Simulation summary

r²SCAN predicts that O_i in the interfacial region of Si$_{2}$N$_{2}$O on Si(001) (3.8 Å into the Si from interface 2, bonded to 2 Si at charge 0) (remark: one site in one model; shallow levels aren't counted) has a stable charge state throughout the Si band gap of 0.00 e.

LAK on r2SCAN geometries gives a Ga atom (with a share of the trapped electrons; neighbours O at 1.91, 1.93 and 1.94 Å; nearest metal Ga at 2.52 Å; 1.52 Å from the defect) at an O vacancy (charge 0; the missing O was bonded to 2 Ga and 1 Zn; nearest metals Ga at 1.5 Å, Ga at 1.6 Å, Zn at 2.7 Å, Ga at 3.0 Å and Ga at 3.5 Å) in amorphous oxide with a metal composition of In:Ga:Zn = 1:4:1 (remark: such values missed their lab check; a learned potential made the glass) a ⁷¹Ga QCC (C_Q) of 36.0 MHz and a quadrupole asymmetry parameter η of 0.34.

PW6B95-D3(BJ)//ωB97X-D3(BJ) gives the product complex of the vapor-phase ligand redistribution MoBr$_{4}$ + SiH$_{2}$I$_{2}$ → MoBr$_{3}$I + SiH$_{2}$BrI (triplet spin state) (remark: not checked against measurements) a 298 K enthalpy referenced to the isolated reactants of -28.6 kJ/mol.

r2SCAN+rVV10//rev-vdW-DF2 predicts that the reaction Ta(CH3)3Cl* → Ta(CH3)2Cl* + CH3* on Al-terminated Al3Ta(110) precovered with 2.9 C2H5 per nm² (1.4 nm² cell) (remark: the same calculation in rev-vdW-DF2 missed its lab check on clean surfaces' barriers; the saddle has no imaginary mode on a rigid slab; the clean surface was searched harder than the layer) has a transition-state energy relative to that on the clean surface, both referenced to the gas phase of 0.52 eV.

dielectric-dependent r2SCAN hybrid on r2SCAN geometries predicts that interstitial Ag in the core of the full 60° dislocation of Si [No. 227] (Burgers vector 1/2⟨110⟩, line along ⟨110⟩, glide plane (111), core structure: glide set, with a 5/7 ring and its core atoms paired along the line, one defect per 15.4 Å of line) (remark: the same calculation in r2SCAN missed its lab check) has a defect–dislocation binding energy for q = +1, positive for attraction of 1.43 eV.

a mean-field microkinetic model on optB88-vdW//rev-vdW-DF2 (worse than guessing on published processes) gives thermal ALD of ZrAl3 on Al-terminated D023-ZrAl3(110) from ZrCpCl3, then Al(C2H5)3 (doses: 10 Pa for 2 s then 100 Pa for 10 s, with 5 s purges) (remark: this model missed its lab check; the model has no sink for the precursor's carbon, so any that stays limits growth; no growth of ZrAl3, with solid C favoured; that may be false, as this functional puts deposition too far uphill; the co-reactant alone keeps depositing its own metal; not yet steady) a net areal density of Al atoms added per cycle at 300 °C of 0.019 atoms/nm² and a net areal density of Zr atoms added per cycle at 300 °C of 0.00 atoms/nm².

B3LYP-D4/C-PCM predicts that the aqueous cleavage of the Si-Ge bond of Si(GeH3)(OH)2-GeH3 (a cluster model of SiGe) by F⁻ (4 further explicit waters, etchant at 1 mol/L, associative path) (remark: this method missed its lab check; ωB97M-V's barriers for Ge and SiGe are far above those from measured etch rates) has a ΔG at 25 °C from the lower to the upper of the two points defining the ωB97M-V barrier of 44.4 kJ/mol.

LAK on r2SCAN geometries gives an O atom (bonded to 2 In and 1 Zn; 3.98 Å from the defect) at an O vacancy with one H 2.2 Å away (charge -1; as H on metal; the missing O was bonded to 2 In and 1 Zn; the metals nearest to the vacant site are In at 1.6 Å, Zn at 1.7 Å, In at 2.4 Å, Ga at 3.3 Å and In at 3.5 Å) in amorphous oxide with a metal composition of In:Ga:Zn = 3:1:1 (remark: such values missed their lab check; a learned potential made the glass; it may ionize in a larger cell; metals trap two of the electrons, and in HSE06 such forms are almost never as stable as charge +1) a ¹⁷O QCC (C_Q) of 3.40 MHz.

r²SCAN gives an In atom (bonded to 4 O at 2.02 to 2.15 Å) in amorphous oxide with a metal composition of In:Ga:Zn = 5:1:6 (quenched sample no. 7, free of defects) (remark: such values missed their lab check, which had only other elements; a learned potential made the glass) a ¹¹⁵In C_Q of 270 MHz and a quadrupole asymmetry parameter η of 0.57.

r2SCAN+rVV10//rev-vdW-DF2 predicts that CH$_{2}$ on the (100) surface of iridium (remark: the same calculation in rev-vdW-DF2 missed its lab check) has a formation energy relative to CH$_{4}$(g) and H$_{2}$(g) of 0.30 eV.

HSEsol gives the B–Li complex (B$_{\mathrm{Be}}$–Li$_{\mathrm{Be}}$) in alpha-BeO (ground-state structure at each charge state q) (remark: not checked against measurements) a charge-state +1 relaxation volume, Fermi level pinned to the valence band edge of 2.6 Å3, a relaxation volume in charge state +1 with the Fermi level at the conduction band minimum of 10.6 Å3, a formation energy shift per percent of tensile biaxial (001) strain, q = +1, at E$_{F}$ = E$_{V}$ of -8 meV/%, a dE_f/dε for uniaxial stress ∥ [100] (ε > 0 in tension, q = +1, E$_{F}$ = E$_{VBM}$, min. over orientations) of -19 meV/% and a strain coefficient of the formation energy (tension positive) for uniaxial loading along [100] with free lateral relaxation, most positive over orientations, charge +1, Fermi level at E$_{V}$ of 23 meV/%.

r2SCAN+rVV10 predicts that a trivalent silicon center bonded to two Si and one O near the interface of (001) silicon with a SiO$_{2}$ interlayer capped by HfO$_{2}$ (model 2) (0.5 Å into the Si from interface 1, the upper (001) face of Si against SiO2, total charge 0, reaction: Si• + HF → Si-F + H) (remark: one path at one site in one model; the released atom ends up bonded, not free; not checked against measurements) has an E$_{TS}$ − E$_{FS}$ of 2.99 eV.

harmonic transition-state theory on r2SCAN+rVV10//rev-vdW-DF2 gives O atom transfer from adsorbed CH$_{3}$N(CH$_{3}$)CH$_{2}$C(CH$_{3}$)O to the Al-terminated Ni$_{2}$Al$_{3}$(10$\bar{1}$1) surface, leaving CH$_{3}$CCH$_{2}$N(CH$_{3}$)CH$_{3}$* (remark: the same calculation in rev-vdW-DF2 missed its lab check on barriers; the barrier may be far too high, as the path may not begin at the reactant's lowest pose) a log10(k$_{1}$/s⁻¹), forward step, T = 200 °C of 3.8, a log10(k$_{1}$/s⁻¹), forward step, T = 300 °C of 5.5, a log10(k$_{1}$/s⁻¹), forward step, T = 400 °C of 6.7, a log10 of the reverse rate coefficient in s⁻¹ per surface site at 300 °C, for unit coverages of the reacting species of -7.9 and a log₁₀ of the surface reaction probability per collision from the gas phase at 300 °C of 0.0.

rev-vdW-DF2 gives the reaction CH3CH(CH3)OH* → CH3C(CH3)OH* + H* on Rh(111) precovered with 9.9 F per nm² (1.01 nm² cell) (remark: this method missed its lab check on clean surfaces' barriers; the barrier may be too high, as the path starts above the reactants' lowest state; any barrier to entering the layer is left out; only an estimate, as no saddle converged) a transition-state energy relative to the gas-phase reactant of -0.48 eV.

r²SCAN gives Cl at a vacancy of Ti near Ti on Al's site in Al$_{2}$Ti [No. 65] (replacing one 4j Al atom, with the a axis shorter than b) a ΔV$_{rel}$, 216-site supercell of 9.1 Å3, a distance from the point-defect atom to the closest titanium atom of 2.36 Å and a Bader charge on the Cl point-defect atom of -1.07 e.

B3LYP-D4/C-PCM predicts that ScCl$_{2}$(H$_{2}$O)–OSc(OH)$_{2}$(H$_{2}$O) + H$_{3}$O⁺(aq) (Sc–O acid hydrolysis, Sc$_{2}$O$_{3}$ cluster model) (3 extra explicit H2O, [etchant] = 1 M, hydrolysis pathway) (remark: this method missed its lab check; the metal has fewer neighbors than in many solids, so may react far more easily than its film; the metal may hold too few waters; ωB97M-V's barriers on metals are below measured ones; forms with a further bridge, which can be much lower, were left out) has a ΔG at 25 °C from the lower to the upper of the two points defining the ωB97M-V barrier of 49.9 kJ/mol.

HSE predicts that the C–N complex (C$_{\mathrm{N}}$–N$_{\mathrm{O}}$) in Si$_{2}$N$_{2}$O [No. 36] (charge -1, spin 1/2, about C1 symmetry, nucleus: N with 3 Si at 1.72 to 1.73 Å, 2.87 Å from the atom with the most spin) has an isotropic part of the nitrogen-14 hyperfine tensor of 5.76 MHz, an axial part b of the ¹⁴N hyperfine interaction (A∥ = a$_{iso}$ + 2b) of 1.13 MHz, a ¹⁴N nuclear quadrupole coupling constant of -2.24 MHz, a η of 0.07, a N↑ − N↓ in the atom's Voronoi cell of 0.020 electrons and an atomic s spin population ρ$_{s}$ (PAW sphere) of 0.002 electrons.

PBEsol ΔSCF on r2SCAN+rVV10 geometries gives a C atom (in C2H5Zn; bonded to 3 H and C) of the adsorbed product of the step ZnEt2 → ZnEt* + Et* on pristine InP (110) facet (at a coverage of 0.68/nm²) (remark: not checked against measurements; the product may have lower forms) a C 1s CLS referenced to C bonded to 3 H and C in the free ZnEt2 molecule of -0.79 eV.

r2SCAN with HSE06 band edges gives interstitial Al (Al$_{\mathrm{i}}$) in C-type Dy$_{2}$O$_{3}$ (chemical potentials referenced to the elemental phases) (remark: a lower state may be missing; an unsure finite-size correction; the guest's 4f shell is frozen; not checked against measurements) a defect formation energy at mid-gap of -0.98 eV.

HSE06 on r2SCAN+rVV10 geometries gives rutile-phase TiO$_{2}$ containing 1 Zn in place of Ti and 2 F in place of O per 16 formula units (stress-free C2/m cell, most stable atomic arrangement found) (remark: not checked against measurements) a theoretical E$_{g}$ of 3.54 eV.

optB88-vdW//rev-vdW-DF2 gives Mo(N(CH3)2)4 adsorbed on Si-terminated tetragonal MoSi2(112) precovered with 4.8 I per nm² (1.65 nm² cell) (remark: the same calculation in rev-vdW-DF2 missed its lab check on clean surfaces; includes a transfer of charge that depends on the cell, and is probably overstated) an adsorption energy E$_{ads}$ (negative = bound) of -1.82 eV.

HSE06 on r2SCAN geometries predicts that an O atom (bonded to 1 In, 1 Ga and 1 Zn; 3.59 Å from the defect) at interstitial H (charge +1; as a hydroxyl; nearest metals Ga at 2.4 Å, Zn at 2.5 Å, Ga at 2.7 Å, Zn at 2.8 Å and In at 2.9 Å) in amorphous oxide with a metal composition of In:Ga:Zn = 1:1:2 (remark: such values missed their lab check; a learned potential made the glass) has a ¹⁷O QCC (C_Q) of 5.15 MHz.

rev-vdW-DF2 gives the reaction Cu(cyclo[CCH2CH2CHCHCH2CH2CH])(hfac)* → Cu(hfac)* + cyclo[CCH2CH2CHCHCH2CH2CH]* on Al/Cu-terminated θ-CuAl2(101) (hfac: hexafluoroacetylacetonate) (remark: the saddle has no imaginary mode on a rigid slab; the barrier may be too low, as DFT didn't follow the whole path) a Cu-C bond length in the transition state (breaking bond) of 2.32 Å, a transition-state net Bader charge of the adsorbate of -2.66 e and a zero-point energy correction to the forward activation energy of -0.02 eV.

r²SCAN predicts that Rh on the Mg site (Rh$_{\mathrm{Mg}}$) in ordered Mg$_{0.5}$Zn$_{0.5}$O [No. 26] (alloy with an ordered atomic arrangement) (remark: this charge state isn't settled) has a net atomic charge of Rh from Bader analysis, defect charge state +1 of 1.25 e.

r2SCAN+rVV10 predicts that an In atom (bonded to 3 C, and to N of the surface) of intact adsorbed InMe3 on distorted, bare (100) slab of cubic TaN (at a coverage of 0.65/nm²) (remark: the thin slab distorts; the surface is metastable, as it has a lower form; at best metastable, as a reacted form is lower) has a smallest bond length d(In–C) of 2.17 Å, a length of the longest indium–carbon bond of 2.23 Å, an In–N bond length to the surface of 2.27 Å and a vertical offset Δz from the highest non-H atom of the pre-adsorption surface of 1.7 Å.

HISS predicts that a regular Ge-Ge bond with added 2 H near the interface of GeO2 on Ge(001) (model 2) (0.0 Å into the Ge from interface 1) (remark: one site in one model; the passivant doesn't stay bonded at the defect; not checked against measurements) has a binding energy w.r.t. 2 gas-phase H atoms (positive when bound), Fermi level at the valence band edge of Ge of 4.80 eV.

HSE06 on r2SCAN geometries gives an O atom (bonded to 2 In and 2 Zn; 3.93 Å from the defect) at interstitial H (charge -1; as a hydroxyl; nearest metals Ga at 2.3 Å, Ga at 2.3 Å, Zn at 2.8 Å, Zn at 3.0 Å and In at 3.0 Å) in amorphous In-Ga-Zn oxide (In:Ga:Zn = 1:2:1) (remark: such values missed their lab check; a learned potential made the glass; metals trap two of the electrons, and in HSE06 such forms are almost never as stable as charge +1; includes a lasting rearrangement of the glass) a ¹⁷O QCC (C_Q) of 2.56 MHz.

B3LYP-D4/C-PCM predicts that the transition state for hydrolysis of the Al-P bond of the Al(OH)$_{2}$(H$_{2}$O)-PH$_{2}$ cluster model of AlP in water (3 further explicit waters, in pure water, hydrolysis; at this point: Al-P breaks and H transfer) has an interatomic distance r(Al-P) for the bond to the departing group of 3.227 Å and an imaginary frequency magnitude of 144 1/cm.

PBEsol on r2SCAN geometries predicts that Cd on the C site (Cd$_{\mathrm{C}}$) in Ti$_{2}$CN [No. 141] (alloy with an ordered atomic arrangement) (remark: not checked against measurements) has a defect formation energy of dissolved Cd, carbon chemical potential from diamond, Cd from its bulk of 7.24 eV.

r2SCAN+rVV10 predicts that a top Hf atom (originally bonded to 6 F; already out on the surface, 6.3 Å from its lattice site) carrying 4 OCH3 (the surface has 4 F fewer) on fluorinated monoclinic HfO2(-111), with 18.3 F per nm² (in a rebuilt form of the surface, 1.31 nm² cell) (remark: includes a rearrangement of the surface; the surface has many rebuilt forms, and lower ones may exist; the surface is metastable, as it has a lower form) has a Bader charge of the Hf atom of 2.73 e, a sum of the Bader charges of the ligands of -2.44 e, an outward atomic displacement of Hf of -1.28 Å, a length of the shortest bond between Hf and a surface atom of 2.23 Å and a number of remaining Hf–surface bonds of 1.

PBE0-D3(BJ)/SMD//B3LYP-D4 gives aqueous-phase scission of the germanium–silicon bond in Ge(SiH$_{3}$)(OH)F-SiH$_{3}$ (a molecular model for SiGe) by the F⁻ ion (3 extra explicit H2O, [etchant] = 1 M, associative pathway) (remark: this method missed its lab check; the change with temperature is unreliable; B3LYP-D4 and ωB97M-V disagree, so the saddle may be misplaced; ωB97M-V's barriers for Ge and SiGe are far above those from measured etch rates) a log10(k$_{Eyring}$/s⁻¹) per bond at 80 °C with 1 mol/L etchant of -8.6.

r²SCAN predicts that an O atom (bonded to 2 In and 2 Ga at 1.86 to 2.37 Å) in amorphous In-Ga-Zn oxide (In:Ga:Zn = 3:2:1) (defect-free, quenched sample 7) (remark: such values missed their lab check; a learned potential made the glass; the sign means little, as η is near 1) has a ¹⁷O QCC (C_Q) of 2.89 MHz and a quadrupole asymmetry parameter η of 0.92.